Relaxed structures from a DFT study of C on Si's site at the Si core of the basal 90° Shockley partial in SiC (P63mc)

They can include metastable forms and reference structures, such as a clean host or a free molecule. Learned potentials proposed many of the starting structures, and made any amorphous part.

The defect in the dipole's cell (C449Si447, charge +2), relaxed in r2SCAN:
896
Lattice="19.5527 -20.1928 -1.5565 17.7566 20.1928 1.5522 0 0 12.3107" pbc="T T T"
Si 8.979 -2.386 -0.185
C 8.895 -5.504 -0.063
C 17.544 -17.972 0.004
Si 19.346 -17.345 0.003
C 19.435 -15.451 -0.002
Si 15.915 -14.806 -0.003
Si 21.229 -14.824 -0.005
C 15.956 -12.915 -0.006
C 21.275 -12.919 -0.01
Si 14.193 -12.288 -0.005
Si 19.504 -12.288 -0.007
Si 24.848 -12.311 -0.019
C 14.2 -10.412 -0.009
C 19.521 -10.392 -0.009
C 24.865 -10.395 -0.014
Si 12.428 -9.795 -0.012
Si 17.743 -9.767 -0.008
Si 23.085 -9.752 -0.012
Si 28.435 -9.769 -0.016
C 12.416 -7.921 -0.018
C 17.73 -7.87 -0.009
C 23.084 -7.835 -0.011
C 28.448 -7.838 -0.011
Si 8.887 -7.351 -0.036
Si 14.176 -7.286 -0.011
Si 19.501 -7.236 -0.009
Si 24.866 -7.196 -0.01
Si 30.242 -7.219 -0.016
C 14.14 -5.407 -0.009
C 19.457 -5.339 -0.009
C 24.844 -5.273 -0.005
C 30.27 -5.298 -0.018
Si 10.65 -4.888 -0.019
Si 5.412 -4.808 -0.02
Si 15.884 -4.749 -0.008
Si 21.224 -4.694 -0.01
Si 32.09 -4.7 -0.007
Si 26.635 -4.632 0.026
C 10.659 -3.057 -0.009
C 5.492 -2.923 -0.016
C 15.787 -2.856 -0.003
C 21.126 -2.789 -0.006
C 32.163 -2.792 -0.007
Si 13.996 -2.256 0.001
Si 3.79 -2.235 0.015
Si 19.29 -2.197 -0.007
Si 24.701 -2.06 0.027
Si 30.381 -2.121 -0.015
C 13.792 -0.368 0.024
C 19.082 -0.308 -0.012
C 35.983 -0.305 0.022
Si 0.482 0.323 0.029
C 26.584 -2.697 0.086
C 4.05 -0.343 0.078
C 24.358 -0.137 0.097
Si 5.928 0.245 0.127
Si 11.992 0.227 0.07
Si 27.026 0.564 0.336
Si 9.406 0.203 1.202
C 25.187 0.625 1.258
C 8.075 -3.026 1.363
C 8.963 2.094 1.413
C 20.211 -17.981 1.542
Si 22.025 -17.362 1.543
C 22.105 -15.465 1.534
C 16.775 -15.447 1.536
Si 23.909 -14.851 1.525
Si 18.562 -14.814 1.535
C 13.305 -12.911 1.533
C 18.61 -12.916 1.531
C 23.947 -12.937 1.523
Si 16.843 -12.291 1.532
Si 22.173 -12.294 1.528
C 11.545 -10.421 1.526
C 16.857 -10.404 1.53
C 22.192 -10.388 1.528
C 27.54 -10.412 1.522
Si 9.772 -9.808 1.522
Si 15.083 -9.782 1.529
Si 20.412 -9.757 1.529
Si 25.762 -9.757 1.524
C 9.768 -7.945 1.51
C 15.069 -7.897 1.526
C 20.405 -7.851 1.53
C 25.77 -7.83 1.526
Si 11.534 -7.327 1.525
Si 16.831 -7.257 1.529
Si 22.182 -7.215 1.528
Si 27.561 -7.203 1.532
C 6.261 -5.454 1.517
C 11.516 -5.466 1.529
C 16.786 -5.369 1.53
C 22.149 -5.305 1.53
C 27.576 -5.281 1.542
Si 8.034 -4.875 1.457
Si 13.249 -4.789 1.529
Si 18.539 -4.723 1.529
Si 23.929 -4.656 1.535
Si 29.4 -4.678 1.536
C 2.888 -2.868 1.546
C 13.176 -2.898 1.54
C 18.431 -2.825 1.53
C 29.466 -2.772 1.54
C 23.845 -2.729 1.547
Si 6.375 -2.356 1.528
Si 11.401 -2.313 1.525
Si 16.619 -2.216 1.537
Si 21.986 -2.171 1.543
Si 33.112 -2.185 1.54
C 21.728 -0.278 1.531
C 33.289 -0.289 1.55
Si 19.869 0.353 1.528
C 14.38 2.177 1.547
C 19.71 2.236 1.53
C 24.91 2.21 1.476
Si 5.172 2.797 1.548
Si 10.747 2.755 1.515
Si 16.144 2.826 1.54
Si 21.429 2.916 1.493
C 5.238 4.698 1.538
C 10.683 4.657 1.531
C 16.063 4.714 1.538
C 21.379 4.777 1.528
Si 7.048 5.306 1.51
Si 12.463 5.313 1.538
Si 17.826 5.365 1.534
Si 23.131 5.423 1.522
C 7.072 7.229 1.527
C 12.441 7.222 1.54
C 17.794 7.256 1.538
C 23.112 7.291 1.535
C 28.414 7.301 1.547
Si 10.65 7.847 1.538
Si 16.007 7.872 1.54
Si 21.334 7.901 1.536
Si 26.645 7.915 1.545
C 10.658 9.764 1.542
C 16.007 9.764 1.544
C 21.328 9.772 1.539
C 26.642 9.773 1.536
Si 14.229 10.397 1.545
Si 19.556 10.403 1.542
Si 24.867 10.388 1.536
C 14.256 12.303 1.55
C 19.574 12.291 1.546
C 24.869 12.252 1.534
Si 16.044 12.928 1.55
Si 21.349 12.905 1.543
C 21.392 14.784 1.546
Si 27.683 -2.135 1.574
C 11.159 -0.423 1.592
C 1.334 -0.316 1.562
C 16.403 -0.329 1.552
Si 3.144 0.303 1.575
Si 14.57 0.285 1.579
Si 35.121 0.332 1.554
Si 29.819 0.387 1.558
C 3.34 2.195 1.558
C 30.026 2.263 1.566
Si 31.815 2.877 1.557
Si 26.615 2.998 1.563
C 26.632 4.837 1.56
C 31.89 4.76 1.552
Si 28.407 5.435 1.552
C 16.1 14.822 1.555
Si 17.895 15.451 1.554
C 18.002 17.348 1.563
Si 16.253 17.992 1.564
C 28.006 -0.252 1.656
C 6.745 -0.521 1.762
C 8.278 -0.527 2.474
C 25.134 -0.131 2.74
Si 8.812 -2.357 2.906
Si 8.886 -7.338 3.044
C 8.884 -5.479 3.02
Si 10.623 -4.832 3.049
Si 24.891 -2.098 2.991
Si 7.935 2.717 2.973
Si 24.046 2.929 3.004
C 7.947 4.64 3.027
C 17.543 -17.973 3.076
Si 19.344 -17.345 3.077
C 19.433 -15.451 3.073
Si 15.915 -14.808 3.075
Si 21.227 -14.823 3.07
C 15.956 -12.917 3.071
C 21.273 -12.918 3.067
Si 14.194 -12.29 3.071
Si 19.503 -12.288 3.069
Si 24.85 -12.313 3.059
C 14.202 -10.415 3.067
C 19.521 -10.392 3.068
C 24.868 -10.396 3.064
Si 12.431 -9.8 3.064
Si 17.742 -9.768 3.068
Si 23.088 -9.752 3.066
Si 28.435 -9.772 3.064
C 12.422 -7.931 3.059
C 17.729 -7.872 3.068
C 23.091 -7.832 3.066
C 28.45 -7.843 3.073
Si 14.178 -7.287 3.063
Si 19.499 -7.237 3.067
Si 24.876 -7.197 3.065
Si 30.248 -7.232 3.072
C 14.143 -5.408 3.063
C 19.453 -5.342 3.068
C 24.873 -5.273 3.062
C 30.284 -5.323 3.079
Si 5.412 -4.814 3.066
Si 15.883 -4.747 3.069
Si 21.218 -4.699 3.065
Si 32.1 -4.714 3.078
Si 26.683 -4.644 3.086
C 5.497 -2.938 3.075
C 10.581 -2.938 3.056
C 15.783 -2.852 3.075
C 21.105 -2.798 3.063
C 32.187 -2.811 3.086
C 26.71 -2.709 3.106
Si 3.785 -2.246 3.085
Si 13.986 -2.249 3.084
Si 19.275 -2.196 3.069
Si 30.417 -2.163 3.091
C 13.707 -0.367 3.138
C 3.968 -0.348 3.116
C 19.055 -0.304 3.067
C 30.623 -0.266 3.109
C 35.981 -0.306 3.09
Si 0.49 0.32 3.103
Si 17.238 0.318 3.081
Si 32.459 0.347 3.1
Si 22.282 0.504 3.051
C 6.06 2.132 3.071
C 11.66 2.118 3.086
C 17.065 2.209 3.077
C 32.647 2.232 3.096
C 22.296 2.314 3.061
C 27.419 2.314 3.113
Si 13.447 2.781 3.088
Si 18.805 2.863 3.07
Si 29.207 2.916 3.102
Si 34.443 2.856 3.093
C 13.373 4.679 3.079
C 18.732 4.741 3.073
C 24.017 4.788 3.053
C 29.254 4.785 3.094
Si 9.752 5.275 3.065
Si 15.149 5.337 3.079
Si 20.483 5.397 3.07
Si 25.768 5.448 3.093
Si 31.034 5.4 3.09
C 9.754 7.203 3.075
C 15.12 7.237 3.08
C 20.457 7.274 3.075
C 25.76 7.307 3.086
Si 7.974 7.858 3.07
Si 13.329 7.856 3.081
Si 18.675 7.888 3.077
Si 23.988 7.914 3.075
Si 29.3 7.909 3.084
C 13.333 9.76 3.083
C 18.671 9.77 3.08
C 23.982 9.774 3.075
Si 11.555 10.407 3.08
Si 16.897 10.401 3.083
Si 22.21 10.398 3.078
C 11.576 12.328 3.082
C 16.921 12.298 3.087
C 22.219 12.275 3.08
Si 13.373 12.941 3.086
Si 18.702 12.922 3.086
Si 23.993 12.873 3.073
C 13.419 14.844 3.089
C 18.756 14.81 3.091
Si 20.542 15.431 3.087
Si 15.227 15.464 3.092
C 15.323 17.365 3.098
Si 18.91 17.98 3.102
Si 5.763 0.241 3.15
Si 11.821 0.218 3.187
Si 27.248 0.471 3.179
Si 8.339 0.213 4.296
Si 24.794 0.579 4.412
C 8.061 -3.006 4.497
C 23.885 -2.693 4.532
C 8.791 2.081 4.504
C 20.211 -17.979 4.614
Si 22.023 -17.359 4.616
C 22.105 -15.463 4.607
C 16.78 -15.444 4.613
Si 18.566 -14.813 4.612
Si 23.909 -14.849 4.599
C 13.312 -12.902 4.612
C 18.612 -12.915 4.609
C 23.947 -12.936 4.599
Si 16.845 -12.289 4.609
Si 22.173 -12.293 4.604
C 11.547 -10.417 4.602
C 16.857 -10.402 4.607
C 22.193 -10.387 4.605
C 27.539 -10.414 4.601
Si 9.773 -9.808 4.596
Si 15.083 -9.78 4.605
Si 20.413 -9.755 4.606
Si 25.763 -9.756 4.603
C 9.769 -7.946 4.583
C 15.068 -7.894 4.603
C 20.408 -7.847 4.606
C 25.771 -7.827 4.606
Si 11.533 -7.324 4.588
Si 16.831 -7.257 4.606
Si 22.187 -7.21 4.604
Si 27.56 -7.198 4.617
C 6.261 -5.46 4.598
C 11.515 -5.46 4.582
C 16.785 -5.368 4.607
C 22.158 -5.296 4.6
C 27.574 -5.267 4.632
Si 8.025 -4.866 4.556
Si 13.255 -4.8 4.603
Si 18.539 -4.723 4.607
Si 29.399 -4.677 4.623
Si 23.943 -4.641 4.578
C 2.89 -2.863 4.625
C 13.191 -2.919 4.612
C 18.429 -2.826 4.608
C 29.456 -2.762 4.636
Si 11.42 -2.366 4.626
Si 6.378 -2.297 4.611
Si 16.619 -2.216 4.614
Si 21.994 -2.169 4.576
Si 33.131 -2.191 4.624
C 1.349 -0.316 4.649
C 16.414 -0.329 4.622
C 21.702 -0.273 4.583
C 33.321 -0.296 4.623
Si 14.595 0.287 4.639
Si 35.133 0.33 4.627
Si 19.849 0.357 4.605
C 3.354 2.19 4.64
C 14.396 2.18 4.621
C 19.706 2.238 4.611
C 30.02 2.267 4.646
C 24.882 2.362 4.593
Si 10.678 2.682 4.599
Si 5.192 2.782 4.631
Si 16.152 2.83 4.618
Si 21.426 2.917 4.629
Si 31.813 2.875 4.635
C 10.65 4.616 4.61
C 5.246 4.688 4.618
C 16.067 4.716 4.616
C 21.379 4.776 4.612
C 26.637 4.823 4.639
C 31.89 4.759 4.63
Si 7.055 5.292 4.589
Si 12.446 5.292 4.615
Si 17.829 5.367 4.616
Si 23.131 5.422 4.605
Si 28.409 5.434 4.635
C 7.075 7.221 4.605
C 12.433 7.211 4.617
C 17.796 7.257 4.617
C 23.112 7.29 4.61
C 28.415 7.3 4.624
Si 10.649 7.847 4.615
Si 16.008 7.872 4.618
Si 21.334 7.901 4.614
Si 26.646 7.915 4.623
C 10.659 9.764 4.619
C 16.007 9.765 4.621
C 21.327 9.772 4.617
C 26.642 9.772 4.613
Si 14.23 10.399 4.621
Si 19.556 10.403 4.62
Si 24.868 10.389 4.614
C 14.255 12.305 4.625
C 19.573 12.29 4.623
C 24.87 12.257 4.611
Si 16.043 12.929 4.626
Si 21.348 12.903 4.621
C 16.099 14.823 4.63
C 21.391 14.782 4.624
Si 17.895 15.452 4.63
C 18.001 17.35 4.639
Si 16.251 17.991 4.639
Si 27.661 -2.105 4.675
C 6.593 -0.401 4.692
Si 3.172 0.299 4.673
Si 29.806 0.394 4.665
Si 26.643 2.975 4.666
C 11.03 -0.536 4.836
C 27.876 -0.202 4.787
C 9.487 -0.555 5.513
Si 8.979 -2.386 5.971
C 24.287 -0.236 5.985
Si 21.231 -14.823 6.148
C 15.961 -12.91 6.149
C 21.276 -12.918 6.144
Si 14.199 -12.279 6.147
Si 19.505 -12.287 6.146
Si 24.848 -12.31 6.137
C 14.202 -10.406 6.144
C 19.521 -10.391 6.144
C 24.866 -10.394 6.142
Si 12.429 -9.793 6.141
Si 17.743 -9.766 6.145
Si 28.435 -9.772 6.142
Si 23.087 -9.749 6.143
C 12.416 -7.919 6.136
C 17.73 -7.869 6.144
C 23.089 -7.828 6.143
Si 8.886 -7.351 6.119
Si 14.177 -7.285 6.143
Si 19.501 -7.235 6.144
Si 24.872 -7.186 6.14
C 8.895 -5.503 6.092
C 14.14 -5.407 6.146
C 19.458 -5.339 6.143
C 24.858 -5.252 6.135
Si 10.65 -4.888 6.136
Si 5.412 -4.808 6.135
Si 15.884 -4.749 6.148
Si 21.224 -4.695 6.138
C 10.659 -3.057 6.146
C 5.491 -2.923 6.139
C 21.125 -2.79 6.124
Si 19.287 -2.196 6.141
Si 24.715 -2.105 6.113
Si 22.493 0.388 6.126
C 11.687 2.119 6.142
C 22.33 2.268 6.14
Si 7.946 2.721 6.092
C 7.95 4.644 6.127
C 24.012 4.825 6.148
Si 9.752 5.278 6.145
Si 7.974 7.858 6.147
C 17.557 -17.969 6.152
Si 19.353 -17.343 6.154
C 19.438 -15.449 6.15
Si 15.925 -14.8 6.153
C 28.452 -7.843 6.151
Si 30.25 -7.233 6.151
C 30.288 -5.326 6.157
Si 32.105 -4.717 6.159
Si 26.658 -4.604 6.169
C 15.788 -2.856 6.155
C 32.199 -2.814 6.165
C 26.644 -2.618 6.198
Si 13.996 -2.256 6.158
Si 3.79 -2.236 6.17
Si 30.432 -2.166 6.172
C 13.793 -0.368 6.183
C 4.049 -0.343 6.232
C 19.07 -0.307 6.154
C 30.669 -0.271 6.164
C 35.992 -0.307 6.161
Si 11.992 0.227 6.227
Si 0.486 0.322 6.175
Si 17.238 0.318 6.165
Si 32.494 0.347 6.163
C 6.09 2.141 6.187
C 17.063 2.207 6.16
C 32.66 2.235 6.169
C 27.477 2.369 6.223
Si 13.46 2.793 6.152
Si 18.807 2.857 6.16
Si 29.235 2.941 6.196
Si 34.453 2.859 6.168
Si 24.033 2.98 6.157
C 13.378 4.685 6.154
C 18.734 4.738 6.154
C 29.274 4.808 6.175
Si 15.152 5.34 6.154
Si 20.486 5.395 6.158
Si 31.045 5.413 6.17
Si 25.772 5.453 6.177
C 9.755 7.206 6.152
C 15.122 7.239 6.156
C 20.459 7.274 6.155
C 25.763 7.312 6.162
Si 13.331 7.854 6.155
Si 18.676 7.888 6.157
Si 23.989 7.911 6.155
Si 29.304 7.915 6.161
C 13.335 9.758 6.159
C 18.671 9.77 6.159
C 23.982 9.772 6.152
Si 11.558 10.402 6.16
Si 16.897 10.401 6.16
Si 22.21 10.398 6.156
C 11.581 12.317 6.166
C 16.92 12.298 6.164
C 22.219 12.274 6.158
Si 13.376 12.936 6.167
Si 18.701 12.922 6.163
Si 23.993 12.87 6.152
C 13.427 14.836 6.172
C 18.756 14.811 6.167
Si 20.542 15.434 6.166
Si 15.233 15.46 6.172
C 15.336 17.359 6.178
Si 18.912 17.981 6.181
Si 5.928 0.244 6.282
Si 27.284 0.532 6.487
Si 9.406 0.203 7.358
C 8.075 -3.026 7.518
Si 25.14 0.547 7.48
Si 8.034 -4.875 7.613
C 8.963 2.094 7.569
C 20.214 -17.979 7.698
Si 22.026 -17.361 7.698
C 22.106 -15.464 7.689
C 16.791 -15.436 7.691
Si 23.91 -14.85 7.68
Si 18.572 -14.808 7.689
C 13.318 -12.887 7.687
C 18.615 -12.911 7.686
C 23.947 -12.936 7.678
Si 16.85 -12.283 7.686
Si 22.173 -12.292 7.683
C 11.547 -10.413 7.682
C 16.859 -10.398 7.684
C 22.192 -10.386 7.682
C 27.538 -10.41 7.679
Si 9.772 -9.805 7.677
Si 15.084 -9.779 7.684
Si 20.411 -9.757 7.684
Si 25.761 -9.752 7.68
C 9.768 -7.942 7.666
C 15.07 -7.894 7.681
C 20.403 -7.852 7.683
C 25.767 -7.819 7.682
Si 11.534 -7.326 7.681
Si 16.832 -7.256 7.684
Si 22.179 -7.215 7.682
Si 27.557 -7.19 7.687
C 6.26 -5.453 7.672
C 11.517 -5.465 7.684
C 16.788 -5.368 7.685
C 22.143 -5.31 7.68
C 27.57 -5.259 7.696
Si 13.25 -4.789 7.684
Si 18.543 -4.722 7.684
Si 23.919 -4.657 7.673
Si 29.402 -4.673 7.698
C 2.888 -2.868 7.701
C 13.177 -2.898 7.696
C 18.439 -2.825 7.684
C 29.473 -2.773 7.709
C 23.826 -2.748 7.65
Si 6.374 -2.356 7.683
Si 11.401 -2.313 7.681
Si 16.625 -2.217 7.694
Si 21.976 -2.167 7.671
Si 33.136 -2.188 7.706
C 11.159 -0.423 7.748
C 1.333 -0.315 7.715
C 16.409 -0.33 7.715
C 21.729 -0.28 7.671
C 33.359 -0.293 7.69
Si 3.144 0.304 7.729
Si 14.575 0.285 7.739
Si 19.908 0.342 7.691
Si 35.156 0.331 7.699
Si 29.941 0.378 7.739
C 3.34 2.196 7.712
C 14.381 2.177 7.704
C 19.72 2.229 7.689
C 30.063 2.276 7.728
C 24.909 2.382 7.668
Si 5.172 2.797 7.703
Si 10.747 2.755 7.671
Si 16.146 2.825 7.7
Si 21.451 2.886 7.693
Si 31.84 2.886 7.715
C 5.238 4.698 7.694
C 10.682 4.657 7.686
C 16.063 4.713 7.695
C 21.387 4.762 7.691
C 31.904 4.77 7.708
C 26.651 4.853 7.724
Si 7.048 5.306 7.665
Si 12.463 5.312 7.694
Si 17.828 5.364 7.694
Si 23.131 5.427 7.699
Si 28.416 5.459 7.708
C 7.072 7.229 7.683
C 12.441 7.222 7.696
C 17.795 7.255 7.695
C 23.112 7.295 7.695
C 28.418 7.32 7.7
Si 10.651 7.847 7.694
Si 16.008 7.872 7.696
Si 21.335 7.902 7.695
Si 26.647 7.922 7.7
C 10.659 9.764 7.699
C 16.007 9.764 7.699
C 21.327 9.774 7.695
C 26.642 9.778 7.691
Si 14.23 10.396 7.701
Si 19.556 10.404 7.698
Si 24.866 10.388 7.692
C 14.256 12.302 7.706
C 19.573 12.291 7.701
C 24.868 12.253 7.689
Si 16.044 12.927 7.705
Si 21.349 12.905 7.698
C 16.101 14.821 7.71
C 21.392 14.784 7.7
Si 17.896 15.45 7.709
C 18.005 17.346 7.717
Si 16.257 17.99 7.718
Si 27.695 -2.082 7.768
Si 26.652 3.006 7.752
C 6.743 -0.521 7.918
C 28.166 -0.228 7.93
C 8.277 -0.526 8.629
Si 8.811 -2.357 9.062
C 24.435 -0.221 9.102
Si 7.934 2.717 9.129
C 17.553 -17.967 9.237
Si 19.35 -17.341 9.235
C 19.437 -15.448 9.23
Si 15.936 -14.786 9.231
Si 21.229 -14.821 9.226
C 15.968 -12.901 9.227
C 21.275 -12.917 9.223
Si 14.201 -12.281 9.228
Si 19.505 -12.286 9.225
Si 24.85 -12.311 9.215
C 14.204 -10.409 9.225
C 19.521 -10.391 9.224
C 24.866 -10.394 9.219
Si 12.431 -9.798 9.221
Si 17.742 -9.766 9.224
Si 23.086 -9.751 9.222
Si 28.433 -9.766 9.219
C 12.422 -7.93 9.215
C 17.729 -7.87 9.223
C 23.084 -7.833 9.222
C 28.446 -7.832 9.228
Si 8.886 -7.338 9.2
Si 14.179 -7.286 9.219
Si 19.499 -7.237 9.223
Si 24.865 -7.189 9.222
Si 30.243 -7.218 9.235
C 8.884 -5.479 9.175
C 14.144 -5.408 9.219
C 19.456 -5.341 9.223
C 24.844 -5.265 9.22
C 30.273 -5.299 9.248
Si 5.412 -4.814 9.222
Si 10.624 -4.832 9.205
Si 15.885 -4.748 9.224
Si 21.221 -4.696 9.221
Si 32.099 -4.709 9.239
Si 26.639 -4.619 9.226
C 5.497 -2.937 9.231
C 10.581 -2.938 9.211
C 15.787 -2.853 9.231
C 21.12 -2.795 9.219
C 32.19 -2.812 9.25
C 26.593 -2.681 9.224
Si 3.785 -2.245 9.241
Si 13.989 -2.25 9.239
Si 19.29 -2.194 9.225
Si 24.718 -2.104 9.18
Si 30.427 -2.124 9.249
C 19.085 -0.308 9.229
C 30.817 -0.258 9.227
Si 17.263 0.316 9.241
Si 22.582 0.379 9.189
Si 32.561 0.353 9.24
C 6.059 2.132 9.226
C 11.66 2.117 9.242
C 17.071 2.206 9.234
C 32.691 2.248 9.249
C 22.349 2.258 9.219
Si 13.447 2.781 9.244
Si 18.816 2.853 9.229
Si 24.062 2.94 9.223
Si 34.47 2.868 9.245
C 7.946 4.64 9.183
C 13.373 4.678 9.234
C 18.736 4.736 9.23
C 24.022 4.805 9.236
C 29.286 4.847 9.242
Si 9.751 5.275 9.221
Si 15.149 5.336 9.234
Si 20.489 5.388 9.23
Si 31.06 5.433 9.244
C 9.753 7.204 9.231
C 15.119 7.237 9.235
C 20.459 7.271 9.232
C 25.763 7.318 9.241
Si 7.973 7.859 9.226
Si 13.329 7.856 9.237
Si 18.677 7.887 9.233
Si 23.989 7.915 9.236
Si 29.306 7.919 9.239
C 13.334 9.76 9.24
C 18.672 9.769 9.236
C 23.981 9.775 9.232
Si 11.556 10.406 9.241
Si 16.898 10.401 9.238
Si 22.21 10.4 9.234
C 11.578 12.326 9.25
C 16.922 12.297 9.243
C 22.219 12.276 9.235
Si 13.375 12.938 9.247
Si 18.702 12.921 9.242
Si 23.993 12.874 9.228
C 18.757 14.81 9.246
Si 20.542 15.431 9.243
C 13.709 -0.368 9.294
C 3.965 -0.347 9.272
C 35.991 -0.304 9.252
Si 5.761 0.241 9.306
Si 11.822 0.218 9.343
Si 0.495 0.322 9.262
C 27.509 2.381 9.297
Si 29.265 2.997 9.258
Si 25.772 5.459 9.253
C 13.426 14.837 9.255
Si 15.233 15.46 9.252
C 15.34 17.358 9.259
Si 18.911 17.98 9.257
Si 27.864 0.575 9.617
Si 8.338 0.213 10.451
C 9.769 -7.946 10.739
Si 11.533 -7.324 10.745
C 11.515 -5.46 10.737
Si 8.025 -4.866 10.712
C 8.061 -3.006 10.652
Si 25.114 0.414 10.722
Si 29.952 0.532 10.667
C 8.791 2.081 10.66
C 24.942 2.298 10.746
Si 7.055 5.292 10.745
C 20.209 -17.978 10.775
Si 22.022 -17.359 10.774
C 22.105 -15.463 10.764
C 16.784 -15.44 10.771
Si 18.568 -14.811 10.77
Si 23.908 -14.849 10.755
C 13.31 -12.901 10.766
C 18.613 -12.913 10.766
C 23.946 -12.936 10.754
Si 16.848 -12.284 10.768
Si 22.172 -12.293 10.76
C 11.546 -10.417 10.761
C 16.858 -10.399 10.765
C 22.191 -10.388 10.761
C 27.537 -10.411 10.755
Si 9.773 -9.808 10.753
Si 15.083 -9.779 10.764
Si 20.411 -9.757 10.763
Si 25.761 -9.753 10.758
C 15.069 -7.894 10.761
C 20.404 -7.849 10.762
C 25.765 -7.823 10.761
Si 16.831 -7.257 10.762
Si 22.182 -7.212 10.761
Si 27.552 -7.186 10.766
C 6.261 -5.459 10.754
C 16.787 -5.368 10.763
C 22.149 -5.302 10.762
C 27.545 -5.247 10.777
Si 13.256 -4.8 10.758
Si 18.542 -4.723 10.763
Si 23.928 -4.642 10.765
Si 29.35 -4.617 10.77
C 2.891 -2.862 10.782
C 13.191 -2.92 10.767
C 18.438 -2.827 10.765
C 23.85 -2.708 10.762
C 29.341 -2.637 10.773
Si 11.421 -2.366 10.781
Si 6.378 -2.297 10.767
Si 16.626 -2.218 10.77
Si 21.988 -2.155 10.758
Si 33.132 -2.182 10.781
Si 27.395 -2.07 10.826
C 6.593 -0.401 10.847
C 1.347 -0.315 10.811
C 16.423 -0.331 10.775
C 21.769 -0.271 10.753
C 33.343 -0.288 10.799
Si 3.171 0.3 10.831
Si 14.6 0.287 10.793
Si 19.929 0.343 10.758
Si 35.145 0.335 10.795
C 3.353 2.191 10.797
C 14.397 2.179 10.776
C 19.72 2.228 10.764
C 30.118 2.383 10.791
Si 10.677 2.682 10.754
Si 5.191 2.782 10.787
Si 16.154 2.828 10.77
Si 21.452 2.881 10.754
Si 31.873 2.931 10.788
Si 26.649 2.993 10.808
C 10.649 4.616 10.766
C 5.245 4.688 10.774
C 16.067 4.715 10.771
C 21.386 4.76 10.765
C 26.647 4.843 10.794
C 31.923 4.801 10.783
Si 12.445 5.293 10.77
Si 17.829 5.365 10.767
Si 23.134 5.418 10.769
Si 28.414 5.45 10.787
C 7.074 7.221 10.761
C 12.432 7.212 10.773
C 17.796 7.256 10.771
C 23.112 7.289 10.774
C 28.418 7.313 10.78
Si 10.648 7.848 10.771
Si 16.009 7.872 10.773
Si 21.336 7.901 10.77
Si 26.647 7.92 10.778
C 10.656 9.766 10.776
C 16.008 9.764 10.776
C 21.328 9.773 10.772
C 26.642 9.776 10.769
Si 14.231 10.399 10.778
Si 19.556 10.403 10.775
Si 24.868 10.392 10.769
C 14.257 12.304 10.784
C 19.573 12.29 10.779
C 24.869 12.259 10.766
Si 16.045 12.928 10.783
Si 21.348 12.904 10.776
C 16.103 14.821 10.789
C 21.391 14.783 10.779
Si 17.897 15.452 10.788
C 18.006 17.349 10.797
Si 16.258 17.992 10.799
C 11.03 -0.537 10.99
C 26.854 -0.233 10.951
C 9.486 -0.555 11.668
Si 7.946 2.721 12.248
C 30.595 -0.226 12.288
Si 17.245 0.317 12.315
Si 22.554 0.396 12.312
Si 32.462 0.363 12.313
C 6.09 2.141 12.343
C 11.687 2.119 12.297
C 17.065 2.206 12.312
C 32.666 2.246 12.33
C 22.332 2.269 12.296
Si 13.46 2.793 12.306
Si 18.809 2.855 12.297
Si 24.058 2.919 12.274
Si 29.234 2.934 12.333
Si 34.457 2.862 12.328
C 7.95 4.644 12.282
C 13.378 4.686 12.309
C 18.733 4.737 12.305
C 24.023 4.788 12.307
C 29.268 4.804 12.327
Si 9.752 5.279 12.3
Si 15.152 5.34 12.308
Si 20.484 5.394 12.297
Si 31.044 5.414 12.321
Si 25.768 5.453 12.321
C 9.754 7.206 12.308
C 15.121 7.239 12.311
C 20.457 7.273 12.307
C 25.761 7.312 12.318
Si 7.973 7.859 12.302
Si 13.329 7.855 12.311
Si 18.675 7.888 12.31
Si 23.989 7.915 12.309
Si 29.303 7.913 12.319
C 13.334 9.76 12.315
C 18.671 9.77 12.314
C 23.982 9.775 12.308
Si 11.556 10.405 12.315
Si 16.897 10.401 12.316
Si 22.21 10.399 12.311
C 11.58 12.323 12.321
C 16.922 12.297 12.321
C 22.219 12.275 12.313
Si 13.375 12.94 12.323
Si 18.702 12.922 12.319
Si 23.994 12.871 12.307
C 13.425 14.84 12.33
C 18.757 14.811 12.324
Si 20.542 15.434 12.322
Si 15.232 15.462 12.328
C 15.336 17.36 12.336
Si 18.913 17.982 12.339
C 27.466 2.346 12.363
